r²SCAN run on La3Ni2RhPt6 (R-3m) finished: net moment = 0.0 μB per atom
r2SCAN+U run on Ba2MnB6O12 (R-3) finished: net moment = 0.2 μB per atom